Relaxed structures from a DFT study of atomic I adsorbed on Ni-terminated δ-Ni2Si(100) (axes b < a < c) precovered with 2.9 PF3 per nm²

They can include metastable forms and reference structures, such as a clean host or a free molecule. Learned potentials proposed many of the starting structures, and made any amorphous part.

A slab (F9INi48P3Si24), relaxed in rev-vdW-DF2 with the first 32 atoms held:
85
Lattice="10.2355 0 0 -0.551 10.2207 0 0 0 22.5" pbc="T T F"
Ni 0.311 1.679 6
Ni 7.85 4.234 6
Ni 5.154 6.789 6
Ni 2.457 9.344 6
Ni 4.737 0.949 6.646
Ni 2.041 3.504 6.646
Ni 9.58 6.059 6.646
Ni 6.883 8.614 6.646
Si 9.008 0.055 6.872
Si 6.311 2.61 6.872
Si 3.615 5.165 6.872
Si 0.918 7.72 6.872
Si 2.542 1.332 7.232
Si -0.155 3.887 7.232
Si 7.384 6.443 7.232
Si 4.687 8.998 7.232
Ni 8.507 2.226 7.459
Ni 5.81 4.782 7.459
Ni 3.114 7.337 7.459
Ni 0.417 9.892 7.459
Ni 6.777 0.401 8.104
Ni 4.081 2.956 8.104
Ni 1.384 5.511 8.104
Ni 8.923 8.067 8.104
Ni 0.762 2.154 8.508
Ni 8.3 4.709 8.508
Ni 5.604 7.264 8.508
Ni 2.907 9.819 8.508
Ni 9.268 0.329 9.154
Ni 6.571 2.884 9.154
Ni 3.874 5.439 9.154
Ni 1.178 7.994 9.154
Si 5.001 1.217 9.321
Si 2.295 3.775 9.294
Si 9.836 6.327 9.294
Si 7.136 8.892 9.321
Si 8.731 2.463 9.795
Si 6.035 5.019 9.794
Si 3.354 7.591 9.756
Si 0.641 10.13 9.794
Ni 2.777 1.578 9.902
Ni 0.084 4.139 9.903
Ni 7.617 6.691 9.902
Ni 4.921 9.244 9.929
Ni 7.183 0.83 10.569
Ni 4.494 3.366 10.562
Ni 1.847 6 10.569
Ni 9.31 8.501 10.562
Ni 0.349 1.725 11.052
Ni 7.894 4.274 11.052
Ni 5.128 6.822 11.064
Ni 2.492 9.321 11.064
Ni 4.709 0.919 11.541
Ni 2.005 3.508 11.51
Ni 9.585 6.024 11.51
Ni 6.854 8.584 11.541
Si 3.561 5.109 12.088
Si 0.865 7.663 12.088
Si 2.517 1.313 12.202
Ni 8.485 2.204 12.231
Si 6.23 2.535 12.212
Si -0.16 3.882 12.243
Ni 5.79 4.75 12.232
Si 7.366 6.417 12.202
Ni 0.386 9.87 12.232
Si 8.387 10.191 12.212
Si 4.678 8.988 12.261
Ni 3.109 7.332 12.488
Ni 4.006 2.94 12.935
Ni 8.911 7.992 12.935
Ni 6.759 0.382 12.965
Ni 1.368 5.495 12.968
I 2.529 6.72 14.907
P 6.92 0.554 15.032
P 3.572 2.814 14.968
P 8.807 7.553 14.968
F 2.085 3.079 15.427
F 9.152 6.083 15.429
F 8.336 0.329 15.697
F 3.752 1.409 15.671
F 6.617 1.956 15.695
F 7.395 7.657 15.671
F 4.302 3.703 16.043
F 9.656 8.331 16.042
F 5.518 9.876 16.004

A slab (F9INi48P3Si24), relaxed in rev-vdW-DF2 with the first 32 atoms held:
85
Lattice="10.2355 0 0 -0.551 10.2207 0 0 0 22.5" pbc="T T F"
Ni 0.311 1.679 6
Ni 7.85 4.234 6
Ni 5.154 6.789 6
Ni 2.457 9.344 6
Ni 4.737 0.949 6.646
Ni 2.041 3.504 6.646
Ni 9.58 6.059 6.646
Ni 6.883 8.614 6.646
Si 9.008 0.055 6.872
Si 6.311 2.61 6.872
Si 3.615 5.165 6.872
Si 0.918 7.72 6.872
Si 2.542 1.332 7.232
Si -0.155 3.887 7.232
Si 7.384 6.443 7.232
Si 4.687 8.998 7.232
Ni 8.507 2.226 7.459
Ni 5.81 4.782 7.459
Ni 3.114 7.337 7.459
Ni 0.417 9.892 7.459
Ni 6.777 0.401 8.104
Ni 4.081 2.956 8.104
Ni 1.384 5.511 8.104
Ni 8.923 8.067 8.104
Ni 0.762 2.154 8.508
Ni 8.3 4.709 8.508
Ni 5.604 7.264 8.508
Ni 2.907 9.819 8.508
Ni 9.268 0.329 9.154
Ni 6.571 2.884 9.154
Ni 3.874 5.439 9.154
Ni 1.178 7.994 9.154
Si 7.137 8.879 9.243
Si 4.998 1.226 9.325
Si 2.302 3.782 9.333
Si 9.842 6.33 9.325
Si 8.754 2.487 9.718
Si 6.027 5.007 9.806
Si 3.341 7.572 9.797
Si 0.641 10.136 9.781
Ni 2.773 1.577 9.917
Ni 0.081 4.137 9.922
Ni 7.616 6.679 9.888
Ni 4.937 9.262 9.888
Ni 7.253 0.955 10.643
Ni 4.477 3.371 10.581
Ni 1.775 5.944 10.572
Ni 9.357 8.483 10.554
Ni 2.495 9.388 11.042
Ni 0.267 1.729 11.071
Ni 7.879 4.171 11.06
Ni 5.183 6.817 11.074
Ni 6.872 8.6 11.423
Ni 4.757 0.902 11.551
Ni 2.018 3.48 11.556
Ni 9.515 6.033 11.552
Si 8.98 0.043 12.01
Si 2.536 1.311 12.218
Si 6.255 2.514 12.2
Si -0.168 3.881 12.23
Ni 5.77 4.73 12.245
Si 7.342 6.383 12.187
Ni 3.063 7.305 12.232
Si 0.804 7.644 12.176
Si 4.653 8.948 12.185
Ni 0.404 9.865 12.227
Si 3.534 5.078 12.273
Ni 8.49 2.229 12.628
Ni 8.762 8.076 12.926
Ni 6.788 0.202 12.981
Ni 4.059 2.882 12.975
Ni 1.333 5.501 12.971
P 8.601 2.552 14.684
I 7.209 8.854 14.797
P 3.981 2.475 15.011
P 1.279 5.815 15.024
F 8.637 4.05 15.196
F 4.746 1.198 15.54
F 9.845 1.996 15.472
F 0.065 6.619 15.635
F 7.47 2.063 15.67
F 2.588 2.165 15.68
F 2.446 6.656 15.676
F 1.284 4.616 16.049
F 4.516 3.517 16.069

A slab (F9INi48P3Si24), relaxed in rev-vdW-DF2 with the first 32 atoms held:
85
Lattice="10.2355 0 0 -0.551 10.2207 0 0 0 22.5" pbc="T T F"
Ni 0.311 1.679 6
Ni 7.85 4.234 6
Ni 5.154 6.789 6
Ni 2.457 9.344 6
Ni 4.737 0.949 6.646
Ni 2.041 3.504 6.646
Ni 9.58 6.059 6.646
Ni 6.883 8.614 6.646
Si 9.008 0.055 6.872
Si 6.311 2.61 6.872
Si 3.615 5.165 6.872
Si 0.918 7.72 6.872
Si 2.542 1.332 7.232
Si -0.155 3.887 7.232
Si 7.384 6.443 7.232
Si 4.687 8.998 7.232
Ni 8.507 2.226 7.459
Ni 5.81 4.782 7.459
Ni 3.114 7.337 7.459
Ni 0.417 9.892 7.459
Ni 6.777 0.401 8.104
Ni 4.081 2.956 8.104
Ni 1.384 5.511 8.104
Ni 8.923 8.067 8.104
Ni 0.762 2.154 8.508
Ni 8.3 4.709 8.508
Ni 5.604 7.264 8.508
Ni 2.907 9.819 8.508
Ni 9.268 0.329 9.154
Ni 6.571 2.884 9.154
Ni 3.874 5.439 9.154
Ni 1.178 7.994 9.154
Si 5 1.221 9.329
Si 2.299 3.777 9.306
Si 9.835 6.33 9.299
Si 7.138 8.886 9.323
Si 3.367 7.595 9.722
Si 8.729 2.472 9.793
Si 6.024 5.014 9.796
Si 0.647 10.126 9.787
Ni 2.772 1.569 9.912
Ni 0.094 4.15 9.896
Ni 7.613 6.687 9.911
Ni 4.92 9.246 9.927
Ni 7.186 0.816 10.564
Ni 4.477 3.363 10.565
Ni 1.875 6.043 10.602
Ni 9.323 8.501 10.555
Ni 0.338 1.724 11.044
Ni 7.888 4.287 11.053
Ni 5.093 6.814 11.087
Ni 2.499 9.279 11.068
Ni 2.012 3.488 11.521
Ni 9.559 6.049 11.516
Ni 6.854 8.555 11.546
Ni 4.7 0.905 11.55
Si 0.881 7.667 12.121
Si 8.389 10.199 12.144
Si 2.521 1.31 12.223
Ni 8.469 2.202 12.226
Si 6.221 2.517 12.218
Si -0.185 3.866 12.213
Ni 5.775 4.728 12.219
Si 3.545 5.107 12.153
Si 7.333 6.391 12.241
Ni 0.391 9.874 12.208
Si 4.678 8.97 12.254
Ni 3.105 7.322 12.64
Ni 1.314 5.457 12.889
Ni 8.918 8.013 12.918
Ni 6.769 0.359 12.955
Ni 4.015 2.934 12.952
P 3.061 7.472 14.708
I 8.038 6.732 14.898
P 7.023 0.45 15.017
P 3.697 2.977 15.002
F 2.729 8.859 15.377
F 2.263 3.414 15.506
F 2.019 6.594 15.525
F 4.344 7.093 15.539
F 8.452 0.167 15.622
F 6.768 1.835 15.737
F 3.83 1.655 15.852
F 4.546 3.934 15.925
F 5.636 9.758 15.995

A slab (F9INi48P3Si24), relaxed in rev-vdW-DF2 with the first 32 atoms held:
85
Lattice="10.2355 0 0 -0.551 10.2207 0 0 0 22.5" pbc="T T F"
Ni 0.311 1.679 6
Ni 7.85 4.234 6
Ni 5.154 6.789 6
Ni 2.457 9.344 6
Ni 4.737 0.949 6.646
Ni 2.041 3.504 6.646
Ni 9.58 6.059 6.646
Ni 6.883 8.614 6.646
Si 9.008 0.055 6.872
Si 6.311 2.61 6.872
Si 3.615 5.165 6.872
Si 0.918 7.72 6.872
Si 2.542 1.332 7.232
Si -0.155 3.887 7.232
Si 7.384 6.443 7.232
Si 4.687 8.998 7.232
Ni 8.507 2.226 7.459
Ni 5.81 4.782 7.459
Ni 3.114 7.337 7.459
Ni 0.417 9.892 7.459
Ni 6.777 0.401 8.104
Ni 4.081 2.956 8.104
Ni 1.384 5.511 8.104
Ni 8.923 8.067 8.104
Ni 0.762 2.154 8.508
Ni 8.3 4.709 8.508
Ni 5.604 7.264 8.508
Ni 2.907 9.819 8.508
Ni 9.268 0.329 9.154
Ni 6.571 2.884 9.154
Ni 3.874 5.439 9.154
Ni 1.178 7.994 9.154
Si 9.831 6.324 9.25
Si 4.997 1.234 9.323
Si 2.302 3.775 9.332
Si 7.148 8.894 9.321
Si 8.741 2.475 9.723
Si 6.034 4.997 9.815
Si 3.357 7.589 9.77
Si 0.638 10.138 9.779
Ni 2.764 1.575 9.924
Ni 0.078 4.13 9.892
Ni 7.605 6.682 9.885
Ni 4.955 9.279 9.903
Ni 1.817 5.931 10.544
Ni 9.322 8.51 10.549
Ni 4.449 3.393 10.578
Ni 7.297 0.924 10.722
Ni 5.192 6.829 11.039
Ni 0.246 1.704 11.057
Ni 7.862 4.115 11.134
Ni 2.51 9.397 11.057
Ni 9.514 6.01 11.43
Ni 4.739 0.959 11.539
Ni 6.892 8.571 11.549
Ni 1.973 3.474 11.563
Si 0.886 7.687 11.935
Si 2.531 1.328 12.246
Si 10.026 3.841 12.181
Ni 5.747 4.751 12.244
Si 3.49 5.079 12.207
Si 7.338 6.386 12.193
Ni 3.094 7.3 12.226
Si 4.667 8.971 12.168
Ni 0.395 9.878 12.217
Si 8.388 10.16 12.231
Si 6.27 2.529 12.295
Ni 8.536 2.164 12.722
Ni 1.213 5.543 12.911
Ni 8.959 7.907 12.931
Ni 6.686 0.283 13.043
Ni 4.041 2.93 12.981
P 9.113 2.254 14.731
I -0.189 6.548 14.809
P 3.909 3.112 15.047
P 5.748 9.958 15.02
F 0.344 2.706 15.124
F 4.326 9.354 15.36
F 9.115 0.934 15.604
F 8.315 3.186 15.716
F 2.892 4.156 15.653
F 6.622 8.818 15.674
F 3.5 1.87 15.932
F 5.185 3.559 15.86
F 6.357 0.782 16.204
